With LAK on r²SCAN geometries, we obtain for an O atom (bonded to 1 In and 3 Zn; 2.78 Å from the defect) at interstitial H (charge -1; as H on metal; nearest metals Zn at 1.7 Å, In at 1.9 Å, Zn at 2.8 Å, Zn at 3.0 Å and Zn at 3.4 Å) in amorphous ternary oxide containing indium and zinc in a mole ratio of 2 to 1 (remark: such values missed their lab check; a learned potential made the glass; usually not the lowest form at this charge; includes a lasting rearrangement of the glass; the sign means little, as η is near 1) a ¹⁷O quadrupole coupling constant (C_Q) of 1.73 MHz.
Calculations on B on Si's site near the interface of SiO2 on Si3N4 (0.8 Å into the amorphous SiO2 from interface 2, at a site bonded to 1 N + 3 O) with HSE06 (remark: one site in one model) yield a total spin moment in charge state 0 of 1 μB, a d(B–O), shortest bond of the B atom, q = 0 of 1.427 Å, a Q(B) from IAO analysis, charge state 0 of 0.61 e and a max. Hirshfeld spin per atom (N, q = 0) of 0.61 μB.
Calculations on the etch step *InF3 + *O + HF(g) + HF(g) → *InF3-F + *O-H + HF(g) (HF splitting its H-F bond over InF3 and O, with a second HF as the proton's relay) on fluorinated (111) surface of bixbyite In2O3 (10.1 F per nm²) (at a site with one In that starts bonded to O at 2.09, O at 2.17, O at 2.29, F at 2.11, F at 2.16 and F at 2.24 Å, 1.78 nm² cell) with r²SCAN+rVV10 (remark: the saddle covers only a later part of the step; the surface has many forms, and lower ones may exist; charges from the smooth valence density) yield a Bader charge of the reacting O atom at the transition state of -1.25 e and a Bader charge of the reacting In atom at the transition state of 2.10 e.
With RPBE//rev-vdW-DF2, we obtain for the reaction SiCl4* → SiCl3* + Cl* on Si-terminated PtSi(011) (axes b < a < c) precovered with 17.7 Pt per nm² (simulation cell of 1.58 nm² in the surface plane) (remark: the saddle is mainly another motion than the bond's breaking; the reactant is unbound in this method, so this means little) an activation energy from the adsorbed reactant of 0.33 eV.
With RPBE//rev-vdW-DF2, we obtain for surface-bound SiI on (210)-oriented HfSi (silicon termination, axial lengths b < c < a) (remark: the same calculation in rev-vdW-DF2 missed its lab check; some starts fell apart, so it may be short-lived) a reaction energy to form it from the gases SiH4, HI and H2 of -0.86 eV.
Calculations on a Ga atom (bonded to 5 O at 1.87 to 2.12 Å) in amorphous phase of In-Ga-Zn-O with 2:3:1 cation stoichiometry (quenched, defect-free, sample ID 4) with HSE06 on r²SCAN geometries (remark: such values missed their lab check; a learned potential made the glass) yield a ⁷¹Ga NMR quadrupolar coupling parameter C_Q of 12.9 MHz.
Calculations on an ordered monolayer of the alkyne C20H38 (R-C≡CH → RCC* + ½ H2, R = octadecyl) on (111) face of bare silver (3.97 molecules per square nanometre, with 2 in the computational cell) with BEEF-vdW on rev-vdW-DF2 geometries (remark: not checked against measurements) yield a reaction energy per molecule relative to the uncoated surface and gas-phase molecules (negative = favorable) of -0.75 eV and a work function Φ of the uncoated substrate of 4.67 eV.
With optB88-vdW//rev-vdW-DF2, we obtain for the reaction Co(iPr-dad)2* → Co(CH3CH(CH3)NCHCNCH(CH3)CH3)(iPr-dad)* + H* on Co/Si-terminated CoSi(100) precovered with 1.9 N(CH3)2 per nm² (1.56 nm² cell, iPr-dad: 1,4-diisopropyl-1,4-diazabutadiene) (remark: the same calculation in rev-vdW-DF2 missed its lab check on clean surfaces' barriers) an activation energy from the adsorbed reactant of 0.48 eV and a transition-state energy relative to that on the clean surface, both referenced to the gas phase of 0.33 eV.
With PBEsol ΔSCF on r²SCAN+rVV10 geometries, we obtain for a C atom (in C2H6N; bonded to 3 H and N; one of 2 alike) of the adsorbed product of the step Ti(NMe2)4 → Ti(NMe2)3* + NMe2* on clean (111) surface of palladium (coverage = 0.95/nm2) (remark: not checked against measurements; the product may have lower forms) a core-level C 1s binding-energy shift (relative to C bonded to 3 H and N in gaseous Ti(NMe2)4, a mean over 8 such atoms, after adding the adsorbate-free surface's work function) of -0.46 eV.
With HSE06 on r²SCAN geometries, we obtain for an In atom (bonded to 6 O; to 5 O without the defect; 3.31 Å from the defect) at an O vacancy with one H 3.7 Å away (charge -1; as H on metal; the missing O was bonded to 4 Zn; the metals nearest to the vacant site are Zn at 1.3 Å, Zn at 1.7 Å, Zn at 1.7 Å, Zn at 2.8 Å and In at 3.3 Å) in amorphous ternary oxide containing indium and zinc in a mole ratio of 1 to 3 (remark: such values missed their lab check, which had only other elements; a learned potential made the glass; it may ionize in a larger cell; metals trap two of the electrons, and in HSE06 such forms are almost never as stable as charge +1; includes a lasting rearrangement of the glass) a ¹¹⁵In quadrupolar coupling constant C_Q of 146 MHz.
With r²SCAN+rVV10, we obtain for the band of the bend of NH bonded to two Si (one mode per cell) at the reacting site after the step N-H* + SiMe3(NMe2) → N-SiMe3* + HNMe2 on (10-10)-oriented β-Si3N4 with 4.5 NH2 and 4.5 NH surface species per nm² (lateral cell size 1.3 nm²) (remark: not checked against measurements; the product may have lower forms) an IR intensity per cell with the field normal to the surface of 60 km/mol.
With r²SCAN+rVV10, we obtain for the reaction GeH3SiH3(g) + H* → SiH3* + GeH4(g) (exchange with a surface group; the molecule's Si atom gives one of its own H atoms to the leaving group, and takes the surface's) at a surface Si atom on H:Si(111) surface (periodic cell with a 1.15 nm² cross section) a length of the new Si-Si bond in the product of 2.34 Å and a Si–H interatomic distance for the new bond in the product structure of 1.49 Å.
Calculations on the gas-phase dissociative ionization e⁻ + Hf(vinyl)(NMe2)3 → Hf(vinyl)(NMe2)2⁺ + NMe2 + 2 e⁻ with r²SCAN-D4//ωB97X-D3(BJ) (remark: not checked against measurements) yield a thermodynamic threshold (T = 0 K) of 9.35 eV.
Calculations on a Zn atom (bonded to 5 O; 2.42 Å from the defect) at an O vacancy (charge +2; the missing O was bonded to 1 In, 1 Ga and 2 Zn; nearest metals Zn at 2.2 Å, Zn at 2.4 Å, Ga at 2.5 Å, In at 2.6 Å and Ga at 3.5 Å) in amorphous InGaZnO4 with HSE06 on r²SCAN geometries (remark: such values missed their lab check; a learned potential made the glass; the sign means little, as η is near 1) yield a ⁶⁷Zn quadrupolar coupling constant C_Q of 12.3 MHz.
With LDA, we obtain for wurtzite ZnO with Ca on 25% of the cation sites ((0001) film at +3% biaxial strain, one quasi-random Zn36Ca12O48 cell, single domain) (remark: not checked against measurements) a piezoelectric stress constant e33 of 2.11 C/m2, a piezoelectric stress constant e31 of -0.46 C/m2, a piezoelectric stress constant e15 of -0.31 C/m2 and a piezoelectric stress constant e31,f of a clamped thin film of -2.14 C/m2.
With PBEsol ΔSCF on HSE06 geometries, we obtain for an O atom (bonded to 2 Al at 1.93 to 1.98 Å, 1 Zn at 1.98 Å and 1 In at 2.18 Å; 3.0 Å from the defect's centre; 0.5 Å into the amorphous In3GaZn2O8 from the interface) at an In vacancy with added H (charge -2; 2.3 Å into the amorphous In3GaZn2O8 from the interface) in a stack of a-Al2O3/a-In3GaZn2O8 stack (remark: atoms' shifts narrowly missed their lab check; one small model of the interface; includes a wider rearrangement of the stack; atoms move off their sites) an O 1s chemical shift relative to the same atom in the absence of the defect of -0.10 eV, an initial-state part of the defect-induced O 1s BE shift (same atom, with vs. without the defect) of -0.33 eV and a contribution of final-state screening to the oxygen 1s XPS shift compared with the same atom without the defect of 0.23 eV.
With PBEsol on HSE06 geometries, we obtain for the N-Ta pair (N_O–Ta_Hf) in monoclinic HfO2 (P21/c) (S = 1/2 center of charge -1 and roughly C1 symmetry, on the O site coordinated by 4 Hf at 2.20 Å on average) a net unpaired spin on all hafnium atoms combined of 0.20 electrons, a net unpaired spin on all nitrogen atoms combined of 0.03 electrons, a net unpaired spin on all oxygen atoms combined of 0.27 electrons and a net unpaired spin on all tantalum atoms combined of 0.50 electrons.
With HSE06, we obtain for a vacancy of Sn beside an adatom of H in free-standing monolayer 1T-SnS2 (remark: not checked against measurements) a binding energy of the complex (positive means attraction) for neutral pair from neutral constituents of 1.52 eV.
With r2SCAN, we obtain for an In atom (bonded to 6 O at 2.03 to 2.64 Å) in amorphous phase of In-Ga-Zn-O with 3:1:1 cation stoichiometry (quenched, defect-free, sample ID 7) (remark: such values missed their lab check, which had only other elements; a learned potential made the glass) a ¹¹⁵In quadrupolar coupling constant C_Q of 207 MHz and an EFG asymmetry parameter η of 0.30.
With r²SCAN on HSE06 geometries, we obtain for the Y-H pair (Y_Zr–H_i) in monoclinic ZrO2 (P21/c) (charge -1, spin 1/2, about C1 symmetry, nucleus: Zr with 7 O at 2.05 to 2.29 Å, 5.7 Å from the atom with the most spin) (remark: hardly checked against measurements for such a metal; this charge is never the stable one; much of the isotropic part may be the PAW potential's error; the isotropic part is numerically unsure by about 3 MHz; the orbital term is left out, and may be large; the isotropic part lacks core polarization; in a test radical the isotropic part was over 25% off the all-electron value) a ⁹¹Zr isotropic hyperfine coupling constant of -5.04 MHz.
With PBEsol on rescaled r²SCAN geometries, we obtain for an extra H atom in amorphous Ru37Ta37N26 (in one cell, at the highest saddle of the easiest endless path, with nearby atoms Ru 1.67, Ta 1.78, Ta 1.81 Å away, without zero-point energy) (remark: not checked against measurements; for H in metallic glasses such barriers are mostly above the measured ones; a learned potential made the glass) an Ea for permeation from H2(g) per atom of 0.30 eV and a diffusion energy barrier of 0.64 eV.
Calculations on F diffusion along the Σ17 (530)[001] symmetric tilt grain boundary in bcc Mo with RPBE (remark: the same calculation in r2SCAN missed its lab check) yield an energy of substitutional F above the most favourable F configuration there of 0.00 eV and an E(F_i) − E(most stable F state there) of 0.07 eV.
Calculations on the ligand transfer F* + Al(CH3)3 → CH3* + AlF(CH3)2, which hands CH3 to a top Zr atom (originally bonded to 6 F) on beta-ZrF4 (-111) (lateral cell area of 1.80 nm²) with r²SCAN+rVV10 (remark: this method missed its lab check on barriers; a higher saddle may lie on the way; a lower path may exist; a more strongly bound state lies off this path) yield a maximum energy climb along the path through desorption, from any state to a later one of 1.57 eV.
Calculations on the H adatom on the (111) surface of cubic Al (Fm-3m) (vicinal (332) face without reconstruction, 13.1 Å terraces separated by close-packed B ledges (triangular microfacets), one H per 8.5 Å of ledge, occupying an hcp hollow at the centre of the terrace and bonding to 3 terrace Al) with PBEsol yield a vertical distance above the unrelaxed terrace plane of 1.12 Å and a d_min(H-Al) of 1.91 Å.
Calculations on hexagonal Ge3N4 (P63/m) (isostructural with β-Si3N4, [10-10] tensile strain under uniaxial stress conditions) with HSE06 on r²SCAN geometries (remark: on a coarse k-mesh that may miss the band edges) yield a band gap at the r2SCAN maximum stress of 0.71 eV.
With binary-encounter-Bethe (BEB) theory on G0W0 levels//ωB97X-D3(BJ), we obtain for gaseous Sn(OtBu)2 (name: bis(tert-butoxo)tin) (remark: this method missed its lab check) a maximum of the total ionization cross section σ_ion(E) for electron collisions of 31.5 Å².
Calculations on a defect pair of a vanadium dopant on a Si site and a vacancy on the C sublattice in 4H-SiC (4H polytype, charge +2, spin 1/2, on the hexagonal site of C and the quasi-cubic site of Si, about Cs symmetry, nucleus: C with 3 Si at 1.89 to 1.90 Å and 1 V at 2.06 Å, 2.06 Å from the atom with the most spin) with HSE06 yield a smallest-magnitude principal component of the carbon-13 HFC tensor of -21.1 MHz, a ¹³C hyperfine principal value A2 (intermediate in magnitude) of -25.8 MHz, a largest-magnitude principal value of the ¹³C hyperfine tensor of -26.0 MHz and a core contribution to A_iso(¹³C) of 3.26 MHz.
Calculations on an O atom (bonded to 1 In and 2 Ga; 3.97 Å from the defect) at an O vacancy holding one H (charge -1; as H on metal; the missing O was bonded to 3 Ga; nearest metals Ga at 2.0 Å, Ga at 2.2 Å, Ga at 2.2 Å, Ga at 3.4 Å and In at 3.5 Å) in amorphous ternary oxide containing indium and gallium in a mole ratio of 1 to 5 with r2SCAN (remark: not checked against measurements; a learned potential made the glass; it may ionize in a larger cell; metals trap two of the electrons, and in HSE06 such forms are almost never as stable as charge +1; without the cell's charged background, about 0.2 eV higher per unit of positive charge; with the core hole its sign may differ) yield an initial-state contribution to the O 1s binding energy shift from the average over O atoms in the defect-free film of -0.28 eV and an O 1s binding energy shift in the initial-state approximation, relative to the same atom without the defect of -0.07 eV.
With r²SCAN+rVV10, we obtain for NH2 adsorbed on fluorinated wurtzite ZnO(0001), with 5.6 bridging F per nm² (undissociated, 0.92 molecules/nm²) (remark: not checked against measurements; the gap nearly closes, so it's sensitive to the cell and method; the slab has an unscreened polarization field) an adsorption energy (negative if bound) of -1.12 eV.
Calculations on an O atom (bonded to 2 In and 2 Ga; 2.95 Å from the defect) at interstitial H (charge -1; as a hydroxyl; nearest metals Ga at 2.3 Å, Ga at 2.4 Å, In at 2.8 Å, In at 3.0 Å and In at 3.1 Å) in amorphous ternary oxide containing indium and gallium in a mole ratio of 3 to 1 with LAK on r²SCAN geometries (remark: such values missed their lab check; a learned potential made the glass; it may ionize in a larger cell; metals trap two of the electrons, and in HSE06 such forms are almost never as stable as charge +1; the sign means little, as η is near 1) yield a ¹⁷O quadrupole coupling constant (C_Q) of 2.07 MHz.
Calculations on I substituting for one Sc atom at a depth of 4.8 Å in Sc-terminated ScSi(010) (in the c < a < b setting) with rev-vdW-DF2 (remark: this method missed its lab check on pure metals; run without spin, though it may be magnetic; metastable, as a structure with a displaced host atom lies lower) yield a formation energy of substitutional I on the Sc site relative to HI(g) − 1/2 H2(g) and Sc(s) of 3.78 eV.
Calculations on an extra Ca atom in amorphous La2O3 (charge +2, mean over cells' lowest sites) with r2SCAN (remark: this method missed its lab check; a learned potential made the glass) yield a d_min(Ca–X), X = any neighbouring atom of 2.23 Å.